{"compound": "Li₄Pt₃Si", "space_group": "R32, no. 155", "system": "Ge replacing Si, site fraction 1/4", "method": "vdW-DF-C09", "density of states within about 0.4 eV of the Fermi level [states/eV per atom]": 0.255}
{"compound": "Tb4PtGa12", "space_group": "Im-3m", "method": "DFT (PBEsol)", "density of states within about 0.4 eV of the Fermi level [states/eV per atom]": 1.567, "spin polarisation near the Fermi level [%]": -84.58, "largest spin moment on one atom [μB]": 5.894}